First-principles data

r2SCAN+rVV10 predicts that CsTi7Bi3 in P-3m1 has a shear modulus μ of 18 GPa and an elastic modulus of 49 GPa. r2SCAN+rVV10 gives Ta4H3 in I-43d an E_form of -0.2 eV atom⁻¹. r2SCAN predicts that LaRhGe in P4/nmm has a magnetization M of 0.0 Bohr magnetons per atom. r2SCAN gives LaIr2Al9 in I4_1/amd a calculated VBM–CBM gap of 0.0 eV. r2SCAN+U gives KNiVO4 in R-3 an E_form of -2.1 eV atom⁻¹. r2SCAN+rVV10 predicts that Nb2Mo2O11 in C2/m has a mass per unit volume of 4.70 g/cm^3, an energy relative to competing phases of 32 meV atom⁻¹ and a cohesive energy of 6.24 eV atom⁻¹. r2SCAN+rVV10, against HSE06's band edges predicts that substitutional Pd on the Ag site (Pd_Ag) in K8Ag8Mg8HfSn7O32 in P1 has a donor transition level below the conduction band minimum of 2.06 eV, an acceptor energy level EA measured from the top of the valence band of 2.02 eV, an energy separation between the deepest defect level and the nearest band edge of 0.95 eV, an acceptor PL peak energy of 1.66 eV and a classical barrier for nonradiative carrier capture of 1.96 eV. r2SCAN+rVV10 predicts that BaPd2Bi2 in P2_1/m has a calculated VBM–CBM gap of 0.0 eV. HSE06 without dispersion (on r2SCAN+D4's structures) predicts that CdP2O6N2H6 in P-3 (scheme: MBD-FI, parts: layers) has an exfoliation energy per unit area from dispersion-uncorrected HSE06 of 88.5 meV Å⁻². r2SCAN predicts that Be12BC7 in R-3 has a calculated VBM–CBM gap of 2.0 eV. r2SCAN+U+rVV10 gives Mo2Tc2O13 in Cmc21 a shear modulus μ of 21 GPa and an elastic modulus of 50 GPa. r2SCAN predicts that LaAlN2 in P4/nmm has a calculated VBM–CBM gap of 0.3 eV. r2SCAN gives the (001) surface of Mg2RhAgSb2 in P-42m an Ead (intact H2, r2SCAN) of -0.12 eV. HSE06 gives Cd3SnTe5 in P1 a calculated VBM–CBM gap of 1.3 eV. RPBE gives Ti3TaC4 in C2/m a H adsorption energy (RPBE) of -0.09 eV. r2SCAN predicts that Li2TaAl in F-43m has a magnetization M of 0.0 Bohr magnetons per atom. r2SCAN predicts that Li2MgHfZrN4 in P3m1 has a volume of 11 Å^3/atom. r2SCAN predicts that Hf10Pt3B17 in P-3m1 has an E_form of -1.0 eV atom⁻¹. r2SCAN predicts that Ti13Sn8N7 in R-3m has a mass per unit volume of 6.66 g/cm^3, an energy relative to competing phases of 51 meV atom⁻¹, a cohesive energy of 5.40 eV atom⁻¹ and a Fermi-level density of states of 0.75 per eV per atom. r2SCAN+rVV10 gives Nb6Sn3C4 in P-31m a magnetization M of 0.0 Bohr magnetons per atom. HSE06 predicts that defect chalcopyrite HgIn2Te4 has a calculated minimum direct band gap of 1.30 eV. Experiment gives it a band gap of 0.86 eV (defect chalcopyrite, 298 K, structure assignment uncertain). r2SCAN predicts that Tl4CdO3 in R-3m has a high-frequency dielectric constant ε∞ (r2SCAN) of 8.89. r2SCAN+U+rVV10 gives Cu6RuV8ReO32 in C2/m a mass per unit volume of 5.26 g/cm^3 and a Fermi-level density of states of 0.034 per eV per atom. r2SCAN predicts that LuHfCuAl3 in R3m has a maximum local moment m_max of 0.24 μ_B, a μ_0M_s of 0.08 T and an abs(P(EF)) of 11 %.